Calculated properties

Q: What does HSE06 give for a substitutional Sr impurity at the Hf site (Sr(Hf)) in monoclinic hafnium oxide (spin state with total moment 2 μB for defect charge +2 and 1 μB for defect charge +1, metastable form of the defect at charge +1) (remark: such values missed their lab check)?
A: The effective phonon energy at charge +2, +2/+1 configuration coordinate is 30 meV, the ΔE_rel at q = +1, initial geometry q = +2 is 1.52 eV, the HR factor, q = +1, starting at the q = +2 geometry is 41, the effective phonon energy at charge +1, +2/+1 configuration coordinate is 33 meV and the FWHM at 0 K of the luminescence from electron capture by a centre of charge +2 is 0.62 eV.